When Ga1 La2 Pd3 (Fmmm) is calculated with r2SCAN, the plasma frequency is 3.32 eV, the rms Fermi velocity is 3.91 ×10⁵ m/s, the resistivity times mean free path is 19.0 ×10⁻¹⁶ Ω m², the lowest plasma frequency is 2.97 eV, the highest plasma frequency is 3.67 eV and the resistivity times mean free path along best axis is 14.8 ×10⁻¹⁶ Ω m².

We ran HSE06 on TlZrF5 (P21/c) and found that its calculated least direct gap is 5.99 eV, its calculated band gap with spin-orbit coupling is 5.68 eV and its calculated least direct gap with spin-orbit coupling is 5.75 eV.